crystal, symmetry, system, method, remark, theoretical electronic band gap [eV]
B4PAsSb2, "Amm2, No. 38", +0.75% biaxial strain parallel to (010), MS2, -, 0.95
In2Al5As6Sb, R3m, -1.5% biaxial strain in the (0001) plane, r²SCAN+D3(BJ), -, 0.00
Cu2NiSnO4, P2/m, -, GGA-PBEsol, -, 0.15
Cu3AgCl4, "I-42m, No. 121", +0.8% biaxial strain parallel to (001), HSEsol, -, 2.09
InAlS3, R3m, +2.25% biaxial strain in the (0001) plane, vdW-DF2, -, 1.10
Ag2SnPbBr6, "Cm, No. 8", +1% biaxial strain parallel to (001), B1WC, -, 3.55
KNa2POS3, Cm, at 1.5 GPa, HSE06, -, 4.35
W2PtNi, "Pmm2, No. 25", -, HISS, -, 0.00
ordered GaTe0.5S0.5, "P-3m1, No. 164", strained +6.75% in shear between [1-100] and [0001], GW (G₀W₀@PBEsol), -, 1.44
Ba2VO4, "I4/mmm, No. 139", -, rMS-RPBEl, -, 0.20
La2PdPtIn2Ga4, "C222, No. 21", -, r²SCAN, -, 0.00
Ta2HfSi2C5, P3m1, -, LDA, -, 0.00
Hg3NI3, "Pm, No. 6", -, SOGGA, doubtful: the gap is so narrow that the bands may be crossed or inverted, 0.05
NaAgLiSb, "P63mc, No. 186", "+1% equibiaxial strain in (0001), other strain components zero", PBEsol0, -, 1.04
Ca2AuN, "R-3m, No. 166", -, HSE06, -, 1.34
Zn5Cu4, "I4/mmm, No. 139", under 8 GPa, GGA-PBEsol, -, 0.00